Computed values

| crystal | space group | case | method | remark | result |
|---|---|---|---|---|---|
| SiFN(CH3)2(a) → SiN(CH3)2(a) + F(a) on the Si-terminated (111) face of NiSi2 | - | - | r2SCAN+rVV10//rev-vdW-DF2 | the same calculation in rev-vdW-DF2 missed its lab check | activation energy from the adsorbed reactant 1.20 eV |
| surface-bound CH3C(CH2)N on aluminum-terminated Al3Ta(110) | - | - | RPBE//rev-vdW-DF2 | the same calculation in rev-vdW-DF2 missed its lab check | ΔE_f (vs. CH4(g), NH3(g), H2(g)) 3.51 eV |
| gas-phase dissociation GeMe4 → GeMe3 + CH3 | - | - | PBE0-D3(BJ)//ωB97X-D3(BJ) | not checked against measurements | 0 K bond dissociation energy 3.34 eV |
| amorphous In2O3 | - | O atom (bonded to 3 In; 2.94 Å from the defect) at interstitial H (charge -1; as H on metal; nearest metals In at 1.7 Å, In at 2.0 Å, In at 3.0 Å, In at 3.1 Å and In at 3.1 Å) | DFT-r2SCAN | such values missed their lab check; a learned potential made the glass; usually not the lowest form at this charge; includes a lasting rearrangement of the glass | ¹⁷O quadrupole coupling C_Q (eQV_zz/h) 5.62 MHz; quadrupole asymmetry parameter η 0.47 |
| boron monoarsenide | F-43m | non-dissociated 60° dislocation, Burgers vector 1/2⟨110⟩, line along ⟨110⟩, glide plane (111), core structure: glide set, with a 5/7 ring and a single period, dipole array with cores 17 Å apart | dielectric-dependent r2SCAN hybrid on r2SCAN geometries | the same calculation in HSE06 missed its lab check; the cell has little or no gap, so it may not be converged; an electronic state is unsure; bands overlap or are partly filled | E_HOMO − E_VBM(bulk) over both dislocation cores, with bulk E_g = 1.9 eV 0.71 eV; LUMO energy above the bulk valence-band edge, both cores considered, with a bulk bandgap of 1.9 eV 0.71 eV |
| bare Mo(110) slab | - | surface Mo atom (bonded to 10 Mo, and to C and O of the adsorbate; 0.1 Å above the adsorbate-free surface's top heavy atom) beside intact adsorbed acetic acid, adsorbed at an areal density of 0.89/nm² | PBEsol ΔSCF on r2SCAN+rVV10 geometries | - | molybdenum 3d5/2 electron binding energy below the Fermi level after calibration against a single experimental peak 227.77 eV; Mo 3d5/2 BE shift from the substrate signal -0.12 eV |
| β-trisilicon tetranitride | - | P on the Si site, charge state +1 | DFT-r2SCAN | - | distance of the phosphorus atom from its nominal lattice position 0.02 angstrom |
| OH-terminated amorphous HfO2 (6.7 OH nm⁻²) | - | reaction O-H* + Hf(MeCp)2Me2 → O-Hf(MeCp)Me2* + MeCpH (Hf(MeCp)2Me2 = dimethylbis(methylcyclopentadienyl)hafnium) at a full inhibitor layer of aniline (bound by aniline + OH* → C6H6N* + H2O; 4.2 per nm²), less one molecule per cell,, 1.19 nm² supercell | ωB97M-V//r2SCAN+rVV10 | not checked against measurements; a surface atom is drawn up, over an unknown barrier; one patch of a glass that a learned potential made | ΔE_r for forming the adsorbed products from the non-interacting reactants 1.49 eV; net reaction energy with reactants and products at infinite separation 0.95 eV |
| zircon-type hafnium(IV) silicate | - | oxygen–silicon divacancy (V_O–V_Si), charge -1, spin 1/2, about C1 symmetry, nucleus: O with 2 Hf at 2.05 to 2.13 Å and 1 O at 2.22 Å, with the most spin | DD-PBE0 on HSE06 geometries | this charge is never the stable one | a_iso(¹⁷O) -63.7 MHz; ¹⁷O anisotropic hfi parameter (A∥ − a)/2 -131 MHz; eQV_zz/h at the ¹⁷O nucleus -14.9 MHz; spin density integrated over the atom's Voronoi cell 0.875 electrons |
| ZnInGaO4 | R3m | Y on Ga's site | DFT-r2SCAN | - | closest yttrium–oxygen distance, charge state 0 2.12 angstrom; Δr(Y) from the lattice site, q = 0 0.05 angstrom |
| O(2×2)/Ru(0001) surface with hcp-site O at 1/4 ML coverage | - | surface O atom (bonded to 3 Ru, and to Ga of the adsorbate; level with the adsorbate-free surface's top heavy atom) beside intact adsorbed GaMe3, adsorbed at an areal density of 0.99/nm² | RPBE ΔSCF on r2SCAN+rVV10 geometries | its lab check passed, but had no case like this; at best metastable, as a reacted form is lower | oxygen 1s electron binding energy below the Fermi level after calibration against a single experimental peak 530.46 eV |
| bare (100) face of TiN | - | diethyl disulfide adsorbed, lateral cell area 1.16 nm², under 10 Pa of gas | transition-state theory on rev-vdW-DF2//r2SCAN+rVV10 | not checked against measurements | log₁₀ of the equilibrium fractional surface coverage of the undissociated molecule at 250 °C, reactions excluded -4.8 |